tetragonal MnFe$_2$CoPt$_2$ (space group P4mm) was studied in MACE-MPA-0 (machine-learned potential) (remark: without LO-TO splitting), where its top zone-centre optical mode equals 230 cm⁻¹.

Within PBEsol, tetragonal Ba$_2$CrO$_3$F (space group P4/nmm) (remark: without LO-TO splitting) is found to have a top zone-centre optical mode of 620 cm⁻¹.

Within PBEsol, orthorhombic ordered Cd$_{0.8}$Hg$_{0.2}$S$_{0.6}$Se$_{0.4}$ (space group Imm2) (remark: without LO-TO splitting) is found to have a top zone-centre optical mode of 284 cm⁻¹.

monoclinic V$_6$C$_5$ (space group C2/m) was studied in PET-MAD-S 1.6 (machine-learned potential) (remark: without LO-TO splitting), where its top zone-centre optical mode equals 766 cm⁻¹.

Within PBEsol, rhombohedral RuNi$_2$Cu$_2$ (space group R-3m) (remark: without LO-TO splitting) is found to have a top zone-centre optical mode of 277 cm⁻¹.

Within PET-OMat-S (machine-learned potential), hexagonal Ru$_4$Rh$_3$ (space group P6$_3$/m) (remark: without LO-TO splitting) is found to have a top zone-centre optical mode of 245 cm⁻¹.

Within EAM (force field), tetragonal CoPt$_5$Cu$_4$ (space group P4/mmm) (remark: without LO-TO splitting) is found to have a top zone-centre optical mode of 243 cm⁻¹.

Within SevenNet-0 (machine-learned potential), monoclinic Ca$_2$La$_3$Ir$_2$ (space group C2/m) (remark: without LO-TO splitting) is found to have a top zone-centre optical mode of 163 cm⁻¹.

Within PET-OMat-S (machine-learned potential), HfZrCN (space group P3m1) (remark: without LO-TO splitting) is found to have a top zone-centre optical mode of 677 cm⁻¹.

Within PET-OMAD-S (machine-learned potential), Pt2CuIn4 (space group R-3m) (remark: without LO-TO splitting) is found to have a top zone-centre optical mode of 218 cm⁻¹.

Within PBEsol, rhombohedral SrAu$_6$Si (space group R-3m) (remark: without LO-TO splitting) is found to have a top zone-centre optical mode of 348 cm⁻¹.

trigonal CdGa$_2$HfO$_6$ (space group P-3m1) was studied in PBEsol (remark: without LO-TO splitting), where its top zone-centre optical mode equals 768 cm⁻¹.

Within SevenNet-l3i5 (machine-learned potential), monoclinic ordered Ga$_{0.2}$Al$_{0.8}$P$_{0.4}$Sb$_{0.6}$ (space group Cm) (remark: without LO-TO splitting) is found to have a top zone-centre optical mode of 366 cm⁻¹.

Within EAM (force field), Ni4Cu3Al (space group I4/mmm) (remark: doubtful: it relaxed to a cell whose proportions differ from the given one's by over 8%; without LO-TO splitting) is found to have a top zone-centre optical mode of 324 cm⁻¹.

Within MACE-MPA-0 (machine-learned potential), tetragonal Zr$_5$Fe$_4$Co (space group P4/mmm) (remark: without LO-TO splitting) is found to have a top zone-centre optical mode of 227 cm⁻¹.

Within SevenNet-0 (machine-learned potential), BaSn5Te6 (space group C2/m) (remark: without LO-TO splitting) is found to have a top zone-centre optical mode of 122 cm⁻¹.